Simulation summary

Task: estimate the DFT-r2SCAN result for monoclinic Mg2Sc2O5 in P2/m, no. 10.
Answer: theoretical smallest valence-to-conduction band separation at the same k-point 4.44 eV

Q: What does DFT-r2SCAN give for tetragonal MgMoCo in P4/nmm, no. 129?
A: The volume per atom is 16 Å^3/atom.

Task: estimate the r²SCAN+U+rVV10 result for monoclinic Ta2VO7 in C2/c, no. 15 (remark: the magnetic order is undecided).
Answer: magnetic moment per atom 0.1 Bohr magnetons per atom

Task: estimate the DFT-r2SCAN result for monoclinic Sr4CuO5 in P2/m, no. 10.
Answer: enthalpy of formation -2.5 eV/atom